DFT results

Q: What does r2SCAN give for NiPtP (P2_1/m, no. 11)?
A: The energy of formation is -0.44 eV per atom.

Task: estimate the r2SCAN result for CaLa3VO8 (Cmcm).
Answer: energy of formation -3.44 eV per atom

Q: What does r2SCAN give for MgCd2F6 (P4_2/mnm, no. 136)?
A: The energy of formation is -2.90 eV per atom.

Task: estimate the r2SCAN result for YSc2Au2 (P4/mbm, no. 127).
Answer: energy of formation -0.69 eV per atom

Task: estimate the r2SCAN result for YSc2SiC (P4/mmm, no. 123).
Answer: energy of formation -0.69 eV per atom

Task: estimate the r2SCAN+U result for K4YNp3O12 (C2/m).
Answer: energy of formation -2.95 eV per atom

Q: What does r2SCAN give for Y8RhGa2 (C2/m)?
A: The energy of formation is -0.41 eV per atom.

Task: estimate the r2SCAN+rVV10 result for SnTe3 (Cmcm, no. 63).
Answer: energy of formation -0.08 eV per atom

Q: What does r2SCAN+U+rVV10 give for CoPd2O6 (P-31m, no. 162)?
A: The energy of formation is -0.60 eV per atom.

Task: estimate the r2SCAN result for RaCuScS3 (Cmcm, no. 63).
Answer: energy of formation -1.84 eV per atom

Task: estimate the r2SCAN result for GdTbCu2O2Te2 (P4mm).
Answer: energy of formation -2.01 eV per atom

Task: estimate the r2SCAN result for Ba2La2Ge4O13 (C2/c).
Answer: energy of formation -2.68 eV per atom

Q: What does r2SCAN+rVV10 give for K3PbIn3I8 (R-3m, no. 166)?
A: The energy of formation is -0.99 eV per atom.

Q: What does r2SCAN give for K3IF8 (I4/mmm, no. 139)?
A: The energy of formation is -2.34 eV per atom.

Task: estimate the r2SCAN+rVV10 result for AuGa4S7 (Pmn2_1, no. 31).
Answer: energy of formation -0.56 eV per atom

Q: What does r2SCAN give for MgMn4Rh5 (P4/mmm, no. 123)?
A: The energy of formation is -0.44 eV per atom.

Task: estimate the r2SCAN result for Na2TiTe3O12 (C2/m).
Answer: energy of formation -1.61 eV per atom

Q: What does r2SCAN+rVV10 give for CsTiSe2S (P-1, no. 2)?
A: The energy of formation is -1.38 eV per atom.

Q: What does r2SCAN give for BaCrRuP2 (I-4m2)?
A: The energy of formation is -0.94 eV per atom.

Task: estimate the r2SCAN result for Pd3B (P6_322, no. 182).
Answer: energy of formation -0.25 eV per atom

Q: What does r2SCAN give for LiMnUS4 (Imma, no. 74)?
A: The energy of formation is -1.44 eV per atom.

Task: estimate the r2SCAN result for perovskite PbRuO3 (Pnma).
Answer: energy of formation -1.13 eV per atom

Task: estimate the r2SCAN result for Nb6VZn (I4/mmm, no. 139).
Answer: energy of formation 0.04 eV per atom

Task: estimate the r2SCAN+rVV10 result for Tc(SO4)2 (C2/c, no. 15).
Answer: energy of formation -1.35 eV per atom

Task: estimate the r2SCAN result for V2Pd8Zn (C2/m).
Answer: energy of formation -0.29 eV per atom

Task: estimate the r2SCAN result for Ra2ZrTiO6 (Fm-3m, no. 225).
Answer: energy of formation -3.40 eV per atom

Task: estimate the r2SCAN result for Ca3Ni7Si2 (R-3m, no. 166).
Answer: energy of formation -0.38 eV per atom

Q: What does r2SCAN give for Y10In3Sn3 (P-62m, no. 189)?
A: The energy of formation is -0.71 eV per atom.

Q: What does r2SCAN+rVV10 give for CsZnIn2Cl5 (I4/mcm, no. 140)?
A: The energy of formation is -1.48 eV per atom.

Task: estimate the r2SCAN result for La3Pd2Ga2 (Pbcm, no. 57).
Answer: energy of formation -0.81 eV per atom

Task: estimate the r2SCAN result for HfTi2Ru (Immm, no. 71).
Answer: energy of formation -0.43 eV per atom

Q: What does r2SCAN give for Ba2CuF7 (C2/c)?
A: The energy of formation is -3.13 eV per atom.